{"formula": "α-cristobalite SiO2(101) with 4.9 single silanols per nm²", "case": "reaction O-Zr(NMe2)3* + O3 → O-Zr(NMe2)2(NMeCH2-OOOH)* (oxidant's insertion; following O-H* + Zr(NMe2)4 → O-Zr(NMe2)3* + HNMe2; the grafted Zr is bonded to one O and one OH of the surface), 1.63 nm² cell", "xc": "rev-vdW-DF2//r2SCAN+rVV10", "remark": "not checked against measurements; the starting surface has a lower form", "ΔE_rxn from the separated reactants to the product, at the most favourable site found [eV]": -2.53}
{"formula": "the reaction AlClI3* → AlI3* + Cl* on Al-terminated NiAl(100)", "xc": "rev-vdW-DF2", "remark": "this method puts whole depositions too far uphill; an adsorbate has partly split", "reaction energy at infinite separation of the adsorbed species [eV]": 0.06}
{"formula": "reaction Ta(HN(CH3)2)(N(CH3)2)4N* → Ta(N(CH3)2)4N* + HN(CH3)2* on N-terminated ε-TaN(10-11)", "xc": "RPBE//rev-vdW-DF2", "remark": "this method puts whole depositions too far uphill", "reaction energy at infinite separation of the adsorbed species [eV]": -2.81}
{"formula": "Ta(110) with 0.8 F per nm² on its terrace", "case": "etch step *TaF2 + *F → TaF3(g) (the Ta is an adatom, and takes F from the terrace), 1.23 nm² cell", "xc": "r2SCAN+rVV10", "remark": "not checked against measurements; a structure isn't fully relaxed", "reaction energy to the separated products [eV]": 4.73, "E_des(product) [eV]": 3.86, "desorption energy of the gaseous product from its lowest adsorbed form found [eV]": 3.97}